aqueous Si-N bond scission in Si(NH2)(OH)2-NHSiH3 (a cluster representing silicon nitride) by HF in the presence of H3O⁺, associative mechanism, 3 additional explicit waters, preformed etchant complex at 1 mol/L
functional: r2SCAN-D4/SMD//B3LYP-D4
remark: this method missed its lab check; probably overstates the barrier, as another protonated group would leave first; rough, as its top isn't a saddle; ωB97M-V's Si-N barriers are far below those from measured etch rates
ΔG‡ at 25 °C (maximum rise in G from the reactants or any prior minimum): 18.5 kJ/mol
log10 k (Eyring, per bond, k in s⁻¹, 25 °C, 1 M preassociated etchant): 9.6

Hf–O bond cleavage by HF in the hafnium silicate cluster model HfF3-OSi(OH)3 in aqueous solution, 3 extra explicit H2O, [etchant] = 1 M, incoming ligand coordinates to the metal first
functional: PBE0-D3(BJ)/SMD//B3LYP-D4
remark: this method missed its lab check; the metal has fewer neighbors than in many solids, so may react far more easily than its film; the metal may hold too few waters; ωB97M-V's barriers on metals are below measured ones; forms with a further bridge, which can be much lower, were left out
ΔG‡ at 25 °C (maximum rise in G from the reactants or any prior minimum): 42.9 kJ/mol
log10 of the pseudo-first-order Eyring rate constant per bond in s⁻¹ at 25 °C and 1 mol/L etchant: 5.3

the aqueous cleavage of the Si-O bond of Si(OH)F2-OSiH3 (a cluster model of SiO2) by HF with H3PO4, 3 further explicit waters, etchant at 1 mol/L, its parts already together, associative path
functional: LC-ωPBE-D3(BJ)/SMD//B3LYP-D4
remark: this method missed its lab check
ΔG‡ at 25 °C (maximum rise in G from the reactants or any prior minimum): 45.8 kJ/mol
log10 k (Eyring, per bond, k in s⁻¹, 25 °C, 1 M preassociated etchant): 4.8

aqueous cleavage of the Si-O bond of Si(CH3)2-O in the ring Si(CH3)2O(SiH2O)2 (a cluster model of a low-k organosilicate) by water (helped by H3PO4), with 3 extra water molecules treated explicitly, 1 mol L⁻¹ etchant, direct pathway involving no adduct
functional: LC-ωPBE-D3(BJ)/SMD//B3LYP-D4
remark: this method missed its lab check
ΔG‡ at 25 °C (maximum rise in G from the reactants or any prior minimum): 90.1 kJ/mol
log10 of the pseudo-first-order Eyring rate constant per bond in s⁻¹ at 25 °C and 1 mol/L etchant: -3.0

Si–C scission (cluster: Si(OSiH3)3-CH3, model for: low-k OSG, etchant: HF, solvent: water), microsolvated by 3 extra waters, 1 mol/L etchant, associative route, not the most favorable path found
functional: LC-ωPBE-D3(BJ)/SMD//B3LYP-D4
remark: this method missed its lab check
ΔG‡ at 25 °C (maximum rise in G from the reactants or any prior minimum): 181.3 kJ/mol

the aqueous cleavage of the Si-O bond of SiH3-OSiH3 (a cluster model of hydrogen silsesquioxane) by HF2⁻, 3 further explicit waters, etchant at 1 mol/L, associative path
functional: PBE0-D3(BJ)/SMD//B3LYP-D4
remark: this method missed its lab check
ΔG‡ at 25 °C (maximum rise in G from the reactants or any prior minimum): 64.8 kJ/mol
log10 of the pseudo-first-order Eyring rate constant per bond in s⁻¹ at 25 °C and 1 mol/L etchant: 1.4

the aqueous oxidation of the Si-Si bond of Si(SiH3)2(OH)-SiH3 (a cluster model of silicon) by peracetic acid with HF, 3 further explicit waters, etchant at 1 mol/L, its parts already together, multistep oxidation
functional: PBE0-D3(BJ)/SMD//B3LYP-D4
remark: this method missed its lab check
ΔG‡ at 25 °C (maximum rise in G from the reactants or any prior minimum): 84.1 kJ/mol
log10 k (Eyring, per bond, k in s⁻¹, 25 °C, 1 M preassociated etchant): -1.9

Si nitride Si-N bond cleavage by OH⁻ (Si(NH2)(OH)2-N(SiH3)2 cluster, aqueous phase), with 3 extra explicit water molecules and 1 M etchant, via an associative route
functional: r2SCAN-D4/SMD//B3LYP-D4
remark: this method missed its lab check; ωB97M-V's Si-N barriers are far below those from measured etch rates
ΔG‡ at 25 °C (maximum rise in G from the reactants or any prior minimum): 51.7 kJ/mol
log10 of the pseudo-first-order Eyring rate constant per bond in s⁻¹ at 25 °C and 1 mol/L etchant: 3.7

reaction of the F⁻ anion with Si(OH)3–OSi(OH)3 (model compound for SiO2) that cleaves the Si–O linkage in water, no further explicit waters, etchant at 1 mol/L, associative path
functional: r2SCAN-D4/SMD//B3LYP-D4
remark: this method missed its lab check; with so few waters the separated reactants lie too high, so the etchant seems too reactive
ΔG‡ at 25 °C (maximum rise in G from the reactants or any prior minimum): 44.5 kJ/mol
log10 of the pseudo-first-order Eyring rate constant per bond in s⁻¹ at 25 °C and 1 mol/L etchant: 5.0

wet chemical oxidation of the Ge-Si bond in SiGe (cluster model Ge(SiH3)(OH)2-SiH3) by HO2⁻ in water, 4 extra explicit H2O, [etchant] = 1 M, multistep oxidation pathway
functional: r2SCAN-D4/SMD//B3LYP-D4
remark: this method missed its lab check; ωB97M-V's barriers for Ge and SiGe are far above those from measured etch rates
ΔG‡ at 25 °C (maximum rise in G from the reactants or any prior minimum): 20.4 kJ/mol
log10 of the pseudo-first-order Eyring rate constant per bond in s⁻¹ at 25 °C and 1 mol/L etchant: 9.2

the aqueous cleavage of the Si-N bond of Si(OSiH3)2(NH2)-NHSiH3 (a cluster model of silicon oxynitride) by water, 3 further explicit waters, in pure water, associative path
functional: r2SCAN-D4/SMD//B3LYP-D4
remark: this method missed its lab check; ωB97M-V's Si-N barriers are far below those from measured etch rates
ΔG‡ at 25 °C (maximum rise in G from the reactants or any prior minimum): 66.7 kJ/mol
log10 of the reaction rate per bond in 1/s from the Eyring equation for pure water at 25 °C: 1.1

aqueous Si–N bond cleavage in Si(OH)3-NH2 (Si3N4 cluster model) by H2O with the assistance of H2SO4, associative mechanism, 3 additional explicit waters, preformed etchant complex at 1 mol/L
functional: PBE0-D3(BJ)/SMD//B3LYP-D4
remark: this method missed its lab check; ωB97M-V's Si-N barriers are far below those from measured etch rates
Gibbs free energy barrier at 25 °C (largest rise from the reactants or any preceding minimum, including off-path minima): 31.8 kJ/mol
log10 k (Eyring, per bond, k in s⁻¹, 25 °C, 1 M preassociated etchant): 7.2

aqueous cleavage of the Si-O bond of Si(OH)-O at a corner of the cube Si8O12, whose other corners bear H (a cluster model of SiO2) by water, in neat water with 3 additional explicit waters, associative route
functional: r2SCAN-D4/SMD//B3LYP-D4
remark: this method missed its lab check
ΔG‡ at 25 °C (maximum rise in G from the reactants or any prior minimum): 86.6 kJ/mol
log10 of the reaction rate per bond in 1/s from the Eyring equation for pure water at 25 °C: -2.4

aqueous-phase Si–H hydrolysis of Si(OH)2F-H by H2O, alternative associative route rather than the lowest found, in neat water with 3 additional explicit waters
functional: LC-ωPBE-D3(BJ)/SMD//B3LYP-D4
remark: this method missed its lab check
ΔG‡ at 25 °C (maximum rise in G from the reactants or any prior minimum): 92.9 kJ/mol

aqueous-phase water attack that cleaves the Si-C bond of a low-k carbon-doped oxide model (the Si(CH3)3-CH3 cluster), 3 further explicit waters, in pure water, dissociative path
functional: LC-ωPBE-D3(BJ)/SMD//B3LYP-D4
remark: this method missed its lab check
ΔG‡ at 25 °C (maximum rise in G from the reactants or any prior minimum): 219.4 kJ/mol
log10 of the reaction rate per bond in 1/s from the Eyring equation for pure water at 25 °C: -25.6

Ge–H bond-breaking reaction of GeH2(SiH3)–H, a cluster model for SiGe, with OH⁻(aq), 3 additional explicit waters, etchant concentration 1 mol/L, direct mechanism with no adduct formation, alternative to the lowest-energy path located
functional: ωB97M-V/C-PCM//B3LYP-D4
remark: this method missed its lab check; ωB97M-V's barriers for Ge and SiGe are far above those from measured etch rates
ΔG‡ at 25 °C (maximum rise in G from the reactants or any prior minimum): 131.8 kJ/mol